Compound	Symmetry	Method	Computed energy band gap [eV]
Co₄RuW	F4̄3m	rMS-RPBEl	0.00